Q: What does HSE12s give for a neutral vacant Cu site (Va_Cu) in BiCuBa₂O₆ [I4/mmm] (40 atoms per supercell)?
A: The calculated widest band gap in the vicinity of the Fermi level is 0.255 eV, the calculated energy gap between occupied and unoccupied states is 0.000 eV, the M_tot per cell is 3 μ_B and the highest spin moment of any atom is 0.578 μ_B.

Q: What does r²SCANh give for ordered Mg₀.₁₂₅Cd₀.₁₂₅Zn₀.₇₅S [P-42m]?
A: The calculated widest band gap in the vicinity of the Fermi level is 3.256 eV and the calculated energy gap between occupied and unoccupied states is 3.256 eV.